Task: estimate the DFT-LDA result for tetragonal AgNi2VS4 in #111.
Answer: density of electronic states g(E) within roughly 0.2 eV on either side of the Fermi level 0.788 states/eV per atom, degree of spin polarisation around EF -54.01 % and highest spin moment of any atom 0.540 Bohr magnetons

Q: What does DFT (PBEsol) give for TlNiF6 in R-3?
A: The density of electronic states g(E) within roughly 0.2 eV on either side of the Fermi level is 0.368 states/eV per atom, the degree of spin polarisation around EF is 99.97 % and the highest spin moment of any atom is 0.758 Bohr magnetons.

Task: estimate the LAK result for orthorhombic ordered Zr0.5Ti0.5Si2 in #38.
Answer: density of electronic states g(E) within roughly 0.2 eV on either side of the Fermi level 0.212 states/eV per atom

Task: estimate the DFT (r2SCAN) result for VCu2 in Immm.
Answer: density of electronic states g(E) within roughly 0.2 eV on either side of the Fermi level 0.566 states/eV per atom, Fermi-surface average of vF 2.983 10⁵ m/s, polycrystalline shear modulus in the Voigt-Reuss-Hill approximation 49.80 GPa, polycrystalline Young's modulus (Hill) 137.0 GPa, Poisson's ratio (Voigt–Reuss–Hill average) 0.375 and longitudinal sound velocity vl (polycrystalline) 5.505 km/s

Q: What does MS2 give for SrLaGa2 in Amm2?
A: The density of electronic states g(E) within roughly 0.2 eV on either side of the Fermi level is 0.964 states/eV per atom and the Fermi-surface average of vF is 2.375 10⁵ m/s.

Task: estimate the optPBE-vdW result for LaPtAl4Ge2 in R-3m.
Answer: density of electronic states g(E) within roughly 0.2 eV on either side of the Fermi level 0.230 states/eV per atom

Task: estimate the DFT (r2SCAN) result for WTiNb2C4 in Pmm2.
Answer: density of electronic states g(E) within roughly 0.2 eV on either side of the Fermi level 0.491 states/eV per atom

Task: estimate the hybrid DFT (HSE06) result for TiMoRu6 in P4/mmm.
Answer: density of electronic states g(E) within roughly 0.2 eV on either side of the Fermi level 0.863 states/eV per atom

Task: estimate the BEEF-vdW result for Mn2Co3Al in Cmmm.
Answer: density of electronic states g(E) within roughly 0.2 eV on either side of the Fermi level 0.499 states/eV per atom, degree of spin polarisation around EF 74.18 % and highest spin moment of any atom 2.784 Bohr magnetons

Task: estimate the AM05 result for Ti4V in I4/m.
Answer: density of electronic states g(E) within roughly 0.2 eV on either side of the Fermi level 1.966 states/eV per atom

Task: estimate the DFT (r2SCAN) result for cubic VZn7 in #225.
Answer: density of electronic states g(E) within roughly 0.2 eV on either side of the Fermi level 0.304 states/eV per atom

Q: What does SCAN give for trigonal Ni2In3 in #164?
A: The density of electronic states g(E) within roughly 0.2 eV on either side of the Fermi level is 0.300 states/eV per atom.

Task: estimate the r²SCAN+rVV10 result for rhombohedral La2NiTe in #166.
Answer: density of electronic states g(E) within roughly 0.2 eV on either side of the Fermi level 0.548 states/eV per atom and Fermi-surface average of vF 2.740 10⁵ m/s

Q: What does rev-vdW-DF2 give for cubic Mg2ScCu in #216 (keeping the Mg2ScPd lattice)?
A: The density of electronic states g(E) within roughly 0.2 eV on either side of the Fermi level is 0.592 states/eV per atom and the Fermi-surface average of vF is 4.260 10⁵ m/s.

Q: What does DFT-LDA give for tetragonal Sc2NiZn in #123?
A: The density of electronic states g(E) within roughly 0.2 eV on either side of the Fermi level is 0.661 states/eV per atom.

Q: What does PBEsol+SOC give for tetragonal LaY2HfO in #123?
A: The density of electronic states g(E) within roughly 0.2 eV on either side of the Fermi level is 1.051 states/eV per atom.

Task: estimate the N12 result for tetragonal Ti5In in #123.
Answer: density of electronic states g(E) within roughly 0.2 eV on either side of the Fermi level 1.631 states/eV per atom

Task: estimate the r²SCAN-L result for tetragonal Hf2Cu2Si2AsP in #99.
Answer: density of electronic states g(E) within roughly 0.2 eV on either side of the Fermi level 0.166 states/eV per atom

Task: estimate the DFT-LDA result for trigonal Pt3Ag2Cu in #164.
Answer: density of electronic states g(E) within roughly 0.2 eV on either side of the Fermi level 0.399 states/eV per atom

Task: estimate the DFT-LDA result for MgRuSn in Pmmm.
Answer: density of electronic states g(E) within roughly 0.2 eV on either side of the Fermi level 0.457 states/eV per atom, Fermi-surface average of vF 6.591 10⁵ m/s, polycrystalline shear modulus in the Voigt-Reuss-Hill approximation 57.07 GPa, polycrystalline Young's modulus (Hill) 145.6 GPa, Poisson's ratio (Voigt–Reuss–Hill average) 0.276 and longitudinal sound velocity vl (polycrystalline) 5.199 km/s

Task: estimate the hybrid DFT (HSE06) result for NiAs-type PtSn in P63/mmc (+1.6% biaxial strain in the (11-20) plane).
Answer: density of electronic states g(E) within roughly 0.2 eV on either side of the Fermi level 0.306 states/eV per atom, Fermi-surface average of vF 12.17 10⁵ m/s, strain energy 5.596 meV per atom and mean in-plane stress σ∥ (positive = tensile) 2.801 GPa

Q: What does DFT (r2SCAN) give for orthorhombic In5Ge in #65?
A: The density of electronic states g(E) within roughly 0.2 eV on either side of the Fermi level is 0.453 states/eV per atom, the orientationally averaged unscreened plasma frequency is 8.275 eV and the mean ρ0 × λ over crystal directions is 9.116 10⁻¹⁶ Ω m².

Q: What does DFT (r2SCAN) give for tetragonal WNi2Cu in #123?
A: The density of electronic states g(E) within roughly 0.2 eV on either side of the Fermi level is 0.552 states/eV per atom, the Fermi-surface average of vF is 4.240 10⁵ m/s, the orientationally averaged unscreened plasma frequency is 5.558 eV, the Drude plasma frequency for light polarized in the basal plane is 5.754 eV, the Drude plasma energy ħω_p along the c axis is 5.144 eV and the mean ρ0 × λ over crystal directions is 9.018 10⁻¹⁶ Ω m².

Task: estimate the HISS result for tetragonal Zn4Ag4Ge in #139.
Answer: density of electronic states g(E) within roughly 0.2 eV on either side of the Fermi level 0.233 states/eV per atom